DFT results

## SrZnOTe (#186)
PBEsol results
wavenumber of the lowest-lying optical phonon at the Brillouin zone centre (negative if imaginary): 37.45 cm-1
orientationally averaged electronic relative permittivity ε_r,∞: 6.283
mean long-wavelength refractive index: 2.507